DFT results

According to r2SCAN+U+rVV10, NiCo₂SnO₆ in R3, no. 146 has a largest atomic moment of 1.65 μB, a magnetisation of 0.12 T and a lead of parallel spins over the best other order of -16 meV per magnetic atom.
At the DFT (r2SCAN) level, In₂RuO₆ in P3̄1m, no. 162 shows a density of 6.72 g/cm³, an energy above competing phases of 170 meV/atom, a cohesive energy of 4.39 eV/atom and a states at Fermi level of 0.26 per eV per atom.